Task: estimate the r2SCAN meta-GGA result for the 193Ir Mössbauer spectrum of IrHf [P2_1/m].
Answer: quadrupole splitting (Ir) 1.20 mm/s, field gradient Vzz (Ir) 7.29 ×10²¹ V/m² and field gradient's asymmetry (Ir) 0.64